Calculated properties

a shorted capacitor of polar (Pca21) ZrO2 (001) between W(110) electrodes, 8 cation planes thick, bcc W strained to fit the film, abrupt single-domain model, polarization counted from cubic fluorite, with 1/2 O removed and 1/2 F added for each outermost cation at its top interface, polarized away from the top interface by r2SCAN+rVV10 (remark: the same calculation in HSE06 missed its lab check) -> electron injection barrier at the electrode from which the polarization points away 1.41 eV, Schottky barrier for electrons Φ$_{Bn}$ (P toward the contact) 1.91 eV, hole barrier height for polarization directed away from the interface 3.01 eV, depth of the valence-band maximum below the electrode Fermi level (P toward the interface) 2.50 eV
Hf-site B in amorphous Hf$_{41}$Si$_{11}$N$_{48}$, unweighted average over sites by PBEsol on r2SCAN geometries (remark: not checked against measurements; a learned potential made the glass) -> ΔE$_{sub}$, reference: bulk B, bulk Hf 2.99 eV
surface reaction SiH$_2$I$_2$* → SiHI$_2$* + H* on CoSi (100), Co/Si-terminated, carrying 1.9 Cp per nm² beforehand, in-plane cell area 1.56 nm² by harmonic transition-state theory on RPBE//rev-vdW-DF2 -> log10 of the site-normalized backward rate constant in s⁻¹ at unit coverages, 300 °C 9.6, log10 of the reactive sticking coefficient at 300 °C, neglecting site blocking by the layer 0.0
α-cristobalite SiO2(101) with 4.9 NH2 per nm², etch step (*O)3Si(NH2) + HCl(g) → (*O)3SiCl + NH3(g) (HCl replacing NH2), 1.63 nm² cell by HSE06-D3(BJ)//r2SCAN+rVV10 with a CCSD(T) cluster correction (remark: not checked against measurements; the surface is metastable, as it has a lower form) -> ΣE(isolated products) − ΣE(isolated reactants) -0.21 eV, adsorbed product complex energy with respect to the isolated reactants -0.53 eV, desorption energy E$_{des}$ of the volatile product 0.32 eV
decomposition of surface-bound MoF$_6$ to surface-bound MoF$_5$ and F on Mo(321) with 5.4 coadsorbed CH$_3$ per nm², in-plane cell area 1.11 nm² by harmonic transition-state theory on rev-vdW-DF2 (remark: this method missed its lab check on clean surfaces' barriers; it may split as it lands; may be too fast, as any rise to the separated fragments isn't counted; further bonds break past the saddle) -> log10 k$_{fwd}$ (s⁻¹) at 200 °C 12.5, log10 k$_{fwd}$ (s⁻¹) at 300 °C 12.5, log10 k$_{fwd}$ (s⁻¹) at 400 °C 12.5
Ta-substituted CaTiO$_3$ perovskite (2 Ta replacing Ti, 1 Ca vacancy, 8-f.u. cell), most stable configuration found, fully relaxed, P1 symmetry, pseudocubic a ≤ b ≤ c by PBEsol (remark: not checked against measurements; the perovskite cell's tilts and polarity may come from its cation order) -> mean interoctahedral B–X–B bond angle 153.7 °, greatest deviation of any interaxial angle from 90° 1.2 °
first TS in the In-P bond-breaking reaction of OH⁻(aq) with the InP model cluster In(OH)$_2$(H$_2$O)-PH$_2$, 6 further explicit waters, etchant at 1 mol/L, hydrolysis; at this point: In-P breaks by B3LYP-D4/C-PCM -> internuclear distance of the scissile In–P bond to the leaving group 3.410 angstrom, magnitude of the imaginary wavenumber 71 cm-1
dangling bond on a Ga atom bonded to three As, with F added, near the interface of HfO$_2$ on GaAs(110), GaAs side, 0.9 Å from interface 1, i.e. the upper (110) face of GaAs meeting HfO$_2$ by HISS (remark: one site in one model; the site was built around H, so may be tight; a lower structure may be missing; the passivant also bonds to other atoms; not checked against measurements) -> passivation reaction energy relative to F$_2$ molecules, with the Fermi level at GaAs midgap (negative if exothermic) -4.95 eV, passivation reaction energy (negative if exothermic) from HF, releasing 1/2 H$_2$, Fermi level at mid-gap of GaAs -1.91 eV
amorphous oxide with a metal composition of In:Ga:Zn = 5:1:6, O atom (bonded to 1 In and 3 Zn; 3.70 Å from the defect) at interstitial H (charge -1; as H on metal; nearest metals Zn at 1.7 Å, Zn at 1.8 Å, Zn at 2.9 Å, Zn at 2.9 Å and In at 3.1 Å) by r²SCAN (remark: such values missed their lab check; a learned potential made the glass; usually not the lowest form at this charge) -> ¹⁷O C_Q -4.80 MHz, quadrupolar asymmetry parameter η$_Q$ 0.52
reaction Ti(cyclo[CCHCHCHCHCH])(C6H6)* → Ti(C6H6)* + cyclo[CCHCHCHCHCH]* on Si-terminated TiSi(210) (axes b < c < a) by harmonic transition-state theory on optB88-vdW//rev-vdW-DF2 (remark: the same calculation in rev-vdW-DF2 missed its lab check on barriers; an adsorbate's ring lies on the surface, and has nearly left its metal; the saddle has no imaginary mode on a rigid slab) -> log10 k$_{fwd}$ (s⁻¹) at 200 °C 8.7, log10 k$_{fwd}$ (s⁻¹) at 300 °C 9.4, log10 k$_{fwd}$ (s⁻¹) at 400 °C 9.8
wurtzite AlN [P63mc], Hf on Al's site next to Mg on Al's site, charge +1, spin 1/2, about Cs symmetry, nucleus: Al with 4 N at 1.87 to 1.91 Å, 1.91 Å from the atom with the most spin, mean of 2 alike by r2SCAN on HSE06 geometries (remark: the isotropic part lacks core polarization) -> ²⁷Al Fermi contact coupling A$_{iso}$ -22.5 MHz, ²⁷Al anisotropic hyperfine constant b (A∥ = a + 2b) 0.68 MHz
IrSi [Pnma], vacancy-mediated Os diffusion, Ir-substitutional, in a pair with V_Ir, axes chosen so that c > a > b by r²SCAN -> QTAIM (Bader) net atomic charge of Os at the saddle point -1.22 e, μ(Os) at the transition state 0 Bohr magnetons, relaxation volume ΔV$_{rel}$ at the transition state 1.5 Å³, minimum Os-Si distance at the transition state 2.31 angstrom, minimum Os-Ir distance at the transition state 2.81 angstrom